With r2SCAN+D3(BJ), we obtain for KAs(001) surface (space group P2_12_12_1, no. 19) (thickness t = 17.3 Å) an ionization potential of 1.96 eV.
With DFT-LDA, we obtain for the (001) surface of BaCuAs (space group P213) (6.6 Å film) an ionization potential of 3.08 eV.
Calculations on a sheet of Hf2S3Se (space group Pm) (4 layers) with GAM (remark: doubtful) yield an ionization potential of 5.66 eV.
Calculations on Pb3Sn2S3Se2(110) surface (space group I4mm, no. 107) (thickness t = 11.8 Å) with WC yield an ionization potential of 4.43 eV.
Calculations on an atomically thin sheet of InSbGeTe4 (space group R3m, no. 160) (1 ML) with HSE06 hybrid DFT (remark: doubtful) yield an ionization potential of 5.59 eV.
Calculations on the (010) surface of YScInN3 (space group Pmmn) (11.8 Å film) with SCAN+rVV10 yield an ionization potential of 4.01 eV.
With HISS, we obtain for a (100)-cut slab of HgTlCl (≈9-Å-thick layer with the outermost Cl substituted by I, indices in the ordered crystal's lattice basis) an ionization potential of 5.32 eV.
With r2SCAN+D3(BJ), we obtain for Bi3SbS6(110) surface (space group Cmc2_1, no. 36) (thickness t = 8.5 Å) an ionization potential of 5.43 eV.
Calculations on ordered Mg0.8Cd0.2Te(11-20) surface (space group R3m, no. 160) (thickness t = 4.6 Å) with HSE06 hybrid DFT yield an ionization potential of 6.35 eV.
Calculations on Ti3Pt2NiGe3(11-20) surface (space group P3m1, no. 156) (thickness t = 4.1 Å) with r2SCAN meta-GGA yield an ionization potential of 4.31 eV.
Calculations on a sheet of B7N4P3 (space group Cm) (1 layer) with r2SCAN+D3(BJ) yield an ionization potential of 4.29 eV.
Calculations on HPN2(100) surface (space group P2_12_12_1, no. 19) (thickness t = 7.0 Å) with DFT-LDA yield an ionization potential of 6.02 eV.